Simulation summary

We ran r2SCAN on the Mg–Y complex (Mg_Hf–Y_Hf) in monoclinic hafnium oxide (P2_1/c) (in its lowest form at each charge) (remark: the supercell may bias an open shell's anisotropy; not checked against measurements) and found that its strain derivative of the formation energy in charge state 0 under tensile biaxial strain in the (001) plane is -104 meV/% and its strain derivative of the defect formation energy under uniaxial tension along [100], charge state 0 is -82 meV/%. We ran r2SCAN on Ti on Zr's site next to Y on Zr's site in monoclinic ZrO2 (P21/c) (in its lowest form at each charge) (remark: the pair may not be bound; the supercell may bias an open shell's anisotropy; not checked against measurements) and found that its linear strain dependence of the formation energy under in-plane biaxial tension on (001), defect charge -2, Fermi level pinned at the valence band edge is -112 meV/% and its strain coefficient of the formation energy for uniaxial stress along [100], tension positive, charge state q = -2, EF = VBM is -97 meV/%.